First-principles data

* monoclinic HfO2, B interstitial defect, charge 0, spin 1/2, about C1 symmetry, nucleus: Hf with 7 O at 2.04 to 2.24 Å, 3.22 Å from the atom with the most spin: hybrid DFT (HSE06) (remark: hardly checked against measurements for such a metal; this charge is never the stable one; the orbital term is left out, and may be large; the isotropic part lacks core polarization) smallest-magnitude principal value of the ¹⁷⁷Hf hyperfine tensor 19.3 MHz, ¹⁷⁷Hf principal hyperfine coupling constant (middle by magnitude) 19.9 MHz, ¹⁷⁷Hf A-tensor eigenvalue of largest magnitude 22.8 MHz